{"formula": "monoclinic AgLaSe3Sr", "sg": "No. 12", "case": "substitutional Hf impurity at the La site (Hf_La), sublattice concentration 1/6", "xc": "SG4", "remark": "doubtful: it includes the strain energy of another functional's geometry", "substitution energy [eV]": 2.2}
{"formula": "Ni2AgTe3", "sg": "P-3m1", "xc": "r2SCAN+rVV10", "density of states within about 0.4 eV of the Fermi level [states/eV per atom]": 0.316}